AlHF2* on Al/Ir-terminated IrAl(110)
functional: RPBE//rev-vdW-DF2
remark: the same calculation in rev-vdW-DF2 missed its lab check on binding energies; a bond is so stretched that an adsorbate may be little more than its pieces
harmonic Gibbs free energy of adsorption at 10 Pa and 200 °C: -1.17 eV
harmonic Gibbs free energy of adsorption at 10 Pa and 300 °C: -0.91 eV
harmonic Gibbs free energy of adsorption at 10 Pa and 400 °C: -0.66 eV

Co(tmeda)Cl2 adsorbed on Si-terminated CoSi2(111), tmeda: tetramethylethylenediamine
functional: rev-vdW-DF2
remark: this method missed its lab check on binding energies; some starts fell apart, so it may be short-lived
harmonic Gibbs free energy of adsorption at 10 Pa and 200 °C: -0.59 eV
harmonic Gibbs free energy of adsorption at 10 Pa and 300 °C: -0.30 eV
harmonic Gibbs free energy of adsorption at 10 Pa and 400 °C: -0.03 eV

SiF3I adsorbed on the Si-terminated Mo3Si(110) surface
functional: rev-vdW-DF2
remark: this method missed its lab check on binding energies
harmonic Gibbs free energy of adsorption at 10 Pa and 200 °C: 0.73 eV
harmonic Gibbs free energy of adsorption at 10 Pa and 300 °C: 0.97 eV
harmonic Gibbs free energy of adsorption at 10 Pa and 400 °C: 1.20 eV

CH3CCH/C49-TiSi2(021) (Si-terminated, a < c < b)
functional: optB88-vdW//rev-vdW-DF2
remark: the same calculation in rev-vdW-DF2 missed its lab check on binding energies
harmonic Gibbs free energy of adsorption at 10 Pa and 200 °C: -0.81 eV
harmonic Gibbs free energy of adsorption at 10 Pa and 300 °C: -0.54 eV
harmonic Gibbs free energy of adsorption at 10 Pa and 400 °C: -0.26 eV

AlBr on the (321) surface of molybdenum
functional: rev-vdW-DF2
remark: this method missed its lab check on binding energies; some starts fell apart, so it may be short-lived
harmonic Gibbs free energy of adsorption at 10 Pa and 200 °C: -2.57 eV
harmonic Gibbs free energy of adsorption at 10 Pa and 300 °C: -2.33 eV
harmonic Gibbs free energy of adsorption at 10 Pa and 400 °C: -2.08 eV

HN(CH3)2 adsorbed on Al-terminated Al3Ti(110)
functional: r²SCAN+rVV10//rev-vdW-DF2
remark: the same calculation in rev-vdW-DF2 missed its lab check on binding energies
harmonic Gibbs free energy of adsorption at 10 Pa and 200 °C: 0.05 eV
harmonic Gibbs free energy of adsorption at 10 Pa and 300 °C: 0.30 eV
harmonic Gibbs free energy of adsorption at 10 Pa and 400 °C: 0.55 eV

BHF2 on the (0001) surface of ruthenium
functional: RPBE//rev-vdW-DF2
remark: the same calculation in rev-vdW-DF2 missed its lab check on binding energies
harmonic Gibbs free energy of adsorption at 10 Pa and 200 °C: 0.74 eV
harmonic Gibbs free energy of adsorption at 10 Pa and 300 °C: 0.98 eV
harmonic Gibbs free energy of adsorption at 10 Pa and 400 °C: 1.21 eV

Al(dmap)I2 adsorbed on Al/Ni-terminated NiAl(110), dmap: 1-dimethylamino-2-propoxide
functional: r²SCAN+rVV10//rev-vdW-DF2
remark: the same calculation in rev-vdW-DF2 missed its lab check on binding energies; a bond is so stretched that an adsorbate may be little more than its pieces; some starts fell apart, so it may be short-lived
harmonic Gibbs free energy of adsorption at 10 Pa and 200 °C: -0.49 eV
harmonic Gibbs free energy of adsorption at 10 Pa and 300 °C: -0.19 eV
harmonic Gibbs free energy of adsorption at 10 Pa and 400 °C: 0.11 eV

cyclo[CH(SiI3)CHCHCHCH] on the Ni termination of δ-Ni2Si(100) (cell axes b < a < c)
functional: optB88-vdW//rev-vdW-DF2
remark: the same calculation in rev-vdW-DF2 missed its lab check on binding energies
harmonic Gibbs free energy of adsorption at 10 Pa and 200 °C: -1.06 eV
harmonic Gibbs free energy of adsorption at 10 Pa and 300 °C: -0.74 eV
harmonic Gibbs free energy of adsorption at 10 Pa and 400 °C: -0.42 eV

cyclic CH2CH2CH2CH2CH2CH2CH2CH2 adsorbed on the Rh(111) surface
functional: rev-vdW-DF2
remark: this method missed its lab check on binding energies
harmonic Gibbs free energy of adsorption at 10 Pa and 200 °C: 0.33 eV
harmonic Gibbs free energy of adsorption at 10 Pa and 300 °C: 0.58 eV
harmonic Gibbs free energy of adsorption at 10 Pa and 400 °C: 0.83 eV

Si-terminated IrSi(011) slab (axes b < a < c) carrying adsorbed Si2H6
functional: rev-vdW-DF2
remark: this method missed its lab check on binding energies; some starts fell apart, so it may be short-lived
harmonic Gibbs free energy of adsorption at 10 Pa and 200 °C: 0.66 eV
harmonic Gibbs free energy of adsorption at 10 Pa and 300 °C: 0.88 eV
harmonic Gibbs free energy of adsorption at 10 Pa and 400 °C: 1.11 eV

SiCl4 on the (110) surface of tungsten
functional: rev-vdW-DF2
remark: this method missed its lab check on binding energies
harmonic Gibbs free energy of adsorption at 10 Pa and 200 °C: 0.59 eV
harmonic Gibbs free energy of adsorption at 10 Pa and 300 °C: 0.82 eV
harmonic Gibbs free energy of adsorption at 10 Pa and 400 °C: 1.05 eV